stannite CdCu2GeTe4, -0.8% uniaxial strain parallel to [001]; DFT-r2SCAN; avg. transverse strain εT: 0.300 %
4H-zinc sulphide in P6_3mc, +1% uniaxial strain parallel to [0001]; DFT-HSE06; avg. transverse strain εT: 0.029 %
monoclinic In4O8Sn in C2/m, -2.4% uniaxial strain parallel to [001]; DFT-r2SCAN; avg. transverse strain εT: 1.283 %
CsZn4P3 in P4/mmm, +2.4% uniaxial strain along [001]; DFT-r2SCAN; avg. transverse strain εT: -0.361 %
trigonal AlAs2Ga5P4 in P3m1, -2% uniaxial strain parallel to [11-20]; DFT-HSE06; avg. transverse strain εT: 0.413 %
rhombohedral Al2B4Hf3 in R32, -0.8% uniaxial strain parallel to [1-100]; DFT-r2SCAN; avg. transverse strain εT: 0.219 %
rhombohedral AsB4PSb2 in R3m, +0.5% uniaxial strain parallel to [11-20]; DFT-HSE06; avg. transverse strain εT: -0.070 %
rhombohedral Ga4HgSb4Te in R3m, +1% uniaxial strain parallel to [11-20]; DFT-r2SCAN; avg. transverse strain εT: -0.236 %
rhombohedral Br2Sr2Te in R-3m, +0.75% uniaxial strain parallel to [0001]; HSE06+D3; avg. transverse strain εT: -0.107 %
tetragonal CGe2Si3 in I-4m2, -1.2% uniaxial strain parallel to [110]; DFT-r2SCAN; avg. transverse strain εT: 0.315 %
tetragonal BIn2P3 in I-4m2, -3% uniaxial strain parallel to [001]; DFT-r2SCAN; avg. transverse strain εT: 1.116 %
tetragonal CuHfSc2 in P4/mmm, +1% uniaxial strain parallel to [001]; DFT-r2SCAN; avg. transverse strain εT: -0.308 %
anti-NiAs-type niobium mononitride, +0.75% uniaxial strain parallel to [1-100]; DFT-r2SCAN; avg. transverse strain εT: -0.178 %
tetragonal Si2Ti2V in P4/mbm, +0.5% uniaxial strain parallel to [110]; DFT-r2SCAN; avg. transverse strain εT: -0.138 %
hexagonal LiNbO2 (lithium niobite) in P6_3/mmc, +1% uniaxial strain parallel to [11-20]; DFT-r2SCAN; avg. transverse strain εT: -0.189 %
rhombohedral Ba2PdRh in R3m, +2.25% uniaxial strain parallel to [1-100]; DFT-r2SCAN; avg. transverse strain εT: -0.709 %
chalcopyrite BCuSe2, -1.5% uniaxial strain parallel to [110]; DFT-r2SCAN; avg. transverse strain εT: 0.392 %
CdI2-type hafnium disulphide, +2.4% uniaxial strain parallel to [1-100]; r2SCAN+D3(BJ); avg. transverse strain εT: -0.425 %
Ruddlesden-Popper Ba2SnO4 in I4/mmm, -1% uniaxial strain along [110]; DFT-r2SCAN; avg. transverse strain εT: 0.250 %
tetragonal SnSr4Te5 in I4/mmm, +1.5% uniaxial strain parallel to [001]; DFT-r2SCAN; avg. transverse strain εT: -0.158 %
tetragonal ordered Mg0.5Zn0.5Te in P-4m2, +2.4% uniaxial strain parallel to [001]; DFT-r2SCAN; avg. transverse strain εT: -0.872 %
wurtzite CdSe in P63mc, -0.75% uniaxial strain along [11-20]; DFT-r2SCAN; avg. transverse strain εT: 0.267 %
stannite Cu2GeHgS4, -1.5% uniaxial strain parallel to [110]; DFT-r2SCAN; avg. transverse strain εT: 0.493 %
beta-cristobalite silicon dioxide in I-42d, -1% uniaxial strain parallel to [110]; DFT-r2SCAN; avg. transverse strain εT: 0.035 %